Computed values

SnSrBa (F-43m, #216) by DFT-r2SCAN → Pugh ratio (K/G) 1.80, speed of sound (longitudinal) 3.19 km/s, transverse wave speed c_T 1.80 km/s, Debye-averaged speed of sound 2.00 km/s, Θ_D 166 K, κ_L,min 0.29 W/(m K)
CdMgSe2 (Cm, #8) by r2SCAN+rVV10 → computed direct gap E_g^dir 2.06 eV
PtTe (R-3m) by r2SCAN+rVV10 → avg. Bader vol. (Pt) 19.7 Å3, avg. Bader vol. (Te) 26.1 Å3
CoMgSi (Pnma, #62) by DFT-r2SCAN → ρλ along the worst axis 20.6 ×10⁻¹⁶ Ω m²
CrCoRuGe (F-43m) by DFT-r2SCAN (remark: metallic, and in good metals electrons carry most of the heat) → Pugh ratio (K/G) 3.18, speed of sound (longitudinal) 5.83 km/s, transverse wave speed c_T 2.74 km/s, Debye-averaged speed of sound 3.09 km/s, Θ_D 396 K, κ_L,min 1.2 W/(m K)
Ta3Li2N5 (C2/m, #12) by DFT-r2SCAN → ΔE_f -1.3 eV/atom
GdPbLiSe3 (C2/m, #12) by r2SCAN+rVV10 → spacing between the uppermost valence band and the next one of like spin 0.01 eV
Y2CeRb2S6 (C2/m, #12) by r2SCAN+rVV10 → hole effective mass at 4 degrees from the crystallographic a direction 1.2 m_0, hole mass along the b-axis 1.7 m_0, hole effective mass at 4° from the c* axis 7.7 m_0
Ga5AuSc3 (P-62m, #189) by DFT-r2SCAN → per-atom electron population of the occupied Sc(3d) states 1.9, normalized first moment of the occupied Sc 3d projected density of states about E_F -2.23 eV, per-atom electron population of the occupied Au(5d) states 9.4, normalized first moment of the occupied Au 5d projected density of states about E_F -6.24 eV, per-atom electron population of the occupied Ga(4s) states 1.0, normalized first moment of the occupied Ga 4s projected density of states about E_F -7.54 eV
InMg3Se4 (P-43m, #215) by r2SCAN+rVV10 → real part of the dielectric function at 633 nm 4.2, imaginary part of the dielectric constant at a wavelength of 633 nm 1.1
MgSi (Cmcm, #63) by DFT-r2SCAN → wavelength of the reflectance dip 670 nm, minimum reflectance of the dip 35 %
PtIr2Te6 (C2/m) by r2SCAN+rVV10 → nearest-neighbour Ir–Te distance 2.61 Å, nearest-neighbour Pt–Te distance 2.69 Å